Q: What does r²SCAN give for the anti-phase boundary on the (110) plane in AlSb (#216) (free-hole density of 2×10²⁰ /cm³)?
A: The normal displacement across the fault (positive for expansion) is 0.042 Å.

Q: What does r²SCAN give for the I2 stacking fault on (0001) in a random wurtzite Al0.667In0.333N alloy (local composition same as the bulk alloy (unsegregated)) (remark: one plane may not have kept its fault)?
A: The excess volume of the fault per unit area is 0.038 Å.

Task: estimate the r²SCAN result for the cubic stacking band of 4 layers on (0001) in Re (#194) (both interfaces combined) (remark: rough).
Answer: normal displacement across the fault (positive for expansion) 0.04 Å

Task: estimate the r²SCAN result for the intrinsic stacking fault lying in the (111) plane of random substitutional fcc Al0.917Li0.083 (local composition same as the bulk alloy (unsegregated)) (remark: rough).
Answer: excess volume of the fault per unit area 0.04 Å